r2SCAN+SOC predicts that the point defect Ni(Au) (4-fold site) in Au₇InGe₂ in I4/mmm, #139 (7.14% Ni doping) has a density of electronic states g(E) within roughly 0.4 eV on either side of the Fermi level of 0.379 states/eV per atom.
r2SCAN predicts that the point defect Hg(Au) in AuPt₆Rh in P4/mmm, #123 (1/4 substitution) has a density of electronic states g(E) within roughly 0.4 eV on either side of the Fermi level of 1.379 states/eV per atom.
r2SCAN+rVV10 gives the point defect Ru(Fe) (site 3 of 5) in Pt₈Co₃Fe₅ in Pm, #6 (1/10 substitution) a density of electronic states g(E) within roughly 0.4 eV on either side of the Fermi level of 0.589 states/eV per atom, a spin polarisation near the Fermi level of -34.18 %, a net spin magnetic moment per cell of 48.3 μ_B and a highest spin magnetic moment among all atomic sites of 3.390 μ_B.
r2SCAN+SOC predicts that Sn₂Pt₄LaCa in P-6m2, #187 has a density of electronic states g(E) within roughly 0.4 eV on either side of the Fermi level of 0.483 states/eV per atom.
HSE06 predicts that the neutral point defect V(Al) (site 2 of 6) in Al₆AgNiTi₄ in Imm2, #44 (24-atom supercell) has a density of electronic states g(E) within roughly 0.4 eV on either side of the Fermi level of 0.400 states/eV per atom, a spin polarisation near the Fermi level of -2.42 %, a net spin magnetic moment per cell of 4.791 μ_B and a highest spin magnetic moment among all atomic sites of 0.950 μ_B.
LDA gives P substituting for S (4-fold site) in Rh3S8 in R-3 (1 in 24) a density of electronic states g(E) within roughly 0.4 eV on either side of the Fermi level of 0.310 states/eV per atom.
BEEF-vdW gives P substituting for C in MgTi2C in R3m (1 in 7) a density of electronic states g(E) within roughly 0.4 eV on either side of the Fermi level of 0.764 states/eV per atom.
r2SCAN gives the neutral point defect V(Ge) in Pd₂Ge in I4/mmm, #139 (24-atom supercell) a density of electronic states g(E) within roughly 0.4 eV on either side of the Fermi level of 0.314 states/eV per atom.